Simulation summary

Task: estimate the DFT-r2SCAN result for CaMn2P2 (I4/mmm) (+1% isotropic strain within the (001) plane).
Answer: magnetization M 0.56 μ_B/atom

Task: estimate the DFT-HSE06 result for In4HgTe3 (Cmmm) (remark: doubtful: it includes the strain energy of another functional's geometry).
Answer: energy relative to the P2/c ordering 8.618 meV/atom

Task: estimate the DFT-HSE06 result for BiMoN3 (Ama2) (+2% uniaxial strain along [100]).
Answer: calculated direct band gap 1.840 eV, energy relative to the unstrained structure 3.754 meV/atom and uniaxial stress (+ tensile, − compressive) 3.938 GPa

Task: estimate the DFT-r2SCAN result for IrAg2Ni (I4/mmm) (remark: doubtful: the average over energy may be far from the value at the Fermi level itself, and can even change the other way).
Answer: electronic DOS in a window of about ±0.2 eV centered on the Fermi energy 1.347 states/eV per atom

Task: estimate the N12 result for HfTaSeTe3 (Pm) (+1% biaxial strain in the (001) plane).
Answer: electronic DOS in a window of about ±0.2 eV centered on the Fermi energy 0.488 states/eV per atom

Q: What does DFT-r2SCAN give for Ba2RuNbO6 (P4/mmm) (P4/mmm site ordering, fraction of unlike pairs = 33%)?
A: The magnetization M is 0.12 μ_B/atom.

Q: What does DFT-PBEsol give for OsTlBr6 (R-3m) (lattice parameters set to OsTlCl6 values)?
A: The magnetization M is 0.00 μ_B/atom.

Task: estimate the MACE-MPA-0 (machine-learned potential) result for Mg3Sn2Se2Te3 (C2/m).
Answer: G_VRH 22.41 GPa, VRH-averaged elastic modulus E 56.52 GPa, ν (Hill average) 0.261, v_L (polycrystal) 3.639 km s⁻¹, polycrystalline transverse sound velocity 2.070 km s⁻¹ and elastic-constant Debye temperature T_D 228.3 K

Task: estimate the r2SCAN+rVV10 result for Pb4S3Se (Pmm2).
Answer: formation energy per atom -0.68 eV/atom

Task: estimate the TPSS result for γ-TiAl (P4/mmm) (uniaxial ε_[001] = +1%, ε_⊥ = 0).
Answer: electronic DOS in a window of about ±0.2 eV centered on the Fermi energy 0.893 states/eV per atom and mean Fermi velocity ⟨v_F⟩ 3.732 10⁵ m/s

Q: What does PBEsol+DMFT give for MnFe6Ge (P-6m2) (uniaxial ε_[11-20] = +3.6%, ε_⊥ = 0)?
A: The calculated electronic band gap is 0.00 eV.

Q: What does GW (G0W0 from r2SCAN) give for H2Zn2O3 (P-3m1)?
A: The calculated electronic band gap is 3.69 eV.

Q: What does SG4 give for Bi6S2Te7 (C2/m)?
A: The calculated direct band gap is 0.533 eV.

Q: What does DFT-r2SCAN give for Sc2In2AlN5 (R-3m) (R-3m site ordering, fraction of unlike pairs = 25%)?
A: The crystal density is 6.109 g cm⁻³, the average nearest-neighbor distance is 2.220 angstrom, the lattice parameter a is 3.185 angstrom and the unit-cell parameter c is 77.32 angstrom.

Q: What does WC give for SrSc2FeO6 (R-3)?
A: The calculated electronic band gap is 0.00 eV.

Task: estimate the WC result for Zn2Fe3Ge (R-3m) (on the lattice of Mg2Fe3Ge).
Answer: electronic DOS in a window of about ±0.2 eV centered on the Fermi energy 0.775 states/eV per atom, degree of spin polarisation around E_F -64.92 % and largest atomic spin magnetic moment 2.118 Bohr magnetons

Task: estimate the DFT-PBEsol result for MgRuAl (Amm2).
Answer: atomic volume 14.8 Å^3/atom

Task: estimate the DFT-HSE06 result for Ca2Ta3O8 (C2/m).
Answer: electronic DOS in a window of about ±0.4 eV centered on the Fermi energy 0.132 states/eV per atom

Q: What does PET-MAD-S 1.6+D3(BJ) (machine-learned potential) give for Zn2In2S2Se3 (P-3m1)?
A: The bulk modulus B_0 is 41 GPa.

Q: What does DFT-r2SCAN give for NbNi4 (R-3m)?
A: The atomic volume is 12.2 Å^3/atom.

Task: estimate the r2SCAN+rVV10 result for Mg2C3 (Pnnm) (at 6 GPa).
Answer: CBM effective mass 0.45 m₀

Q: What does DFT-HSE06 give for Zn2Hg2S3Te (Pmmm)?
A: The calculated electronic band gap is 0.00 eV.

Task: estimate the DFT-PBEsol result for In2NP (P3m1) (P3m1 site ordering, fraction of unlike pairs = 25%).
Answer: atomic volume 20.0 Å^3/atom

Q: What does DFT-HSE06 give for Sr2AuAl (Amm2)?
A: The lowest Γ-point phonon frequency excluding acoustic modes (imaginary reported as negative) is 51.15 cm-1.